Simulation summary

compound & system & functional & remark & computed change in E_g with doping (host-like valence edge to host-like conduction edge) [eV] \\
\hline
anatase TiO2 (I41/amd) with Ge on 6.25% of the Ti sites (1.8×10²¹ cm⁻³) & periodic array of neutral dopants, at the undoped r2SCAN lattice, no spin-orbit coupling & LAK on r²SCAN geometries & the same calculation in HSE06 missed its lab check; other states lie between the host-like edges & 0.051 \\